Simulation summary

Q: What does r²SCAN+rVV10 give for the etch reaction ZrF4(s) + 3 HBr(g) → ZrFBr3(g) + 3 HF(g) of bulk ZrF4 (space group C2/c)?
A: The ΔE_overall per atom removed is 3.12 eV.

Task: estimate the rev-vdW-DF2//r²SCAN+rVV10 result for the etch reaction LaF3(s) + 2 pyridine(g) → LaF3(py)2(g) (py = pyridine) of bulk LaF3 (space group P-3c1) (remark: only r2SCAN+rVV10 has a lab check's verdict).
Answer: ΔE_overall per atom removed 2.08 eV

Q: What does ωB97M-V//r²SCAN+rVV10 give for the reaction Al* + 3 H(Me2amd)(g) → Al vacancy holding 3 H + Al(Me2amd)3(g) (Me2amd = N,N'-dimethylacetamidinate) at a top Al atom (originally bonded to 3 O) on clean (0001) facet of α-Al₂O₃ (cell area 1.37 nm²) (remark: r2SCAN+rVV10 missed its lab check on which materials etch)?
A: The ΔE_overall per atom removed is -0.92 eV.

Task: estimate the rev-vdW-DF2//r²SCAN+rVV10 result for the reaction Ga* + 3 F* + 2 HCOOH(g) → Ga vacancy + GaF(HCOO)2(g) + 2 HF(g) at a top Ga atom (originally bonded to 3 F and 2 O) on fluorinated β-Ga₂O₃(010), θ(F) = 11.6 nm⁻² (cell area 1.37 nm²) (remark: r2SCAN+rVV10 missed its lab check on which materials etch; the surface is metastable, as it has a lower form).
Answer: ΔE_overall per atom removed 3.51 eV

Q: What does ωB97M-V//r²SCAN+rVV10 give for the etch reaction MgCl2(s) + pyridine(g) → MgCl2(py)(g) (py = pyridine) of MgCl₂ bulk (space group R-3m) (remark: only r2SCAN+rVV10 has a lab check's verdict)?
A: The ΔE_overall per atom removed is 1.21 eV.

Task: estimate the r²SCAN+rVV10 result for the etch reaction 1/2 Y2O3(s) + 3 HCl(g) + PMe3(g) → YCl3(PMe3)(g) + 1.5 H2O(g) of bulk Y2O3 (space group Ia-3).
Answer: ΔE_overall per atom removed -0.29 eV

Q: What does r²SCAN+rVV10 give for the etch reaction Rh(s) + 2 HCOOH(g) → Rh(HCOO)2(g) + H2(g) of bulk Rh (space group Fm-3m)?
A: The ΔE_overall per atom removed is 2.99 eV.

Q: What does RPBE//r²SCAN+rVV10 give for the etch reaction SrF2(s) + CH3OH(g) → SrF(OCH3)(g) + HF(g) of SrF₂ bulk (space group Fm-3m) (remark: only r2SCAN+rVV10 has a lab check's verdict)?
A: The ΔE_overall per atom removed is 4.02 eV.